Computed values

[r2SCAN] Bi4GeTe7 (space group P-3m1): lattice constant a = 4.383 Å, lattice constant c = 25.077 Å [experiment: a = 4.348 Å (trigonal)]